Simulation summary

reaction Rh(CH2CHCHCH2)(Cp)* → Rh(CH2CHCHCH)(Cp)* + H* on Rh(111) precovered with 12.7 H per nm², 1.57 nm² cell by r2SCAN+rVV10//rev-vdW-DF2 (remark: the same calculation in rev-vdW-DF2 missed its lab check on clean surfaces' barriers; the slab's lower magnetic state isn't used) -> energy of the transition state relative to the gas-phase reactant -1.21 eV